Computed values

compound	symmetry	functional	ΔH<sub>f</sub> [eV atom⁻¹]
Mg<sub>2</sub>GeO<sub>2</sub>Se<sub>2</sub>	Cm	LDA	-1.53
MgZnTe<sub>2</sub>	P3m1	PET-OMAD-S+D3(BJ) (machine-learned potential)	-0.52